Crystal & Space group & Method & Result & expt. \\
\hline
Cu12Be3Si4 & I-43d & r²SCAN & density ρ 7.05 g/cm³; signed distance to the hull of all other phases (positive above) 33 meV/atom; cohesive energy 4.10 eV/atom; Fermi-level density of states 0.16 per eV per atom & - \\
tungstia & Pc, monoclinic & HSE & formation energy per atom -2.11 eV/atom & WO3 (yellow, P21/c): formation enthalpy = -840 kJ/mol (298 K) \\